First-principles data

## Ru2Ni (P-3m1)
DFT-LDA results
cell volume per atom: 12.3 Å³ per atom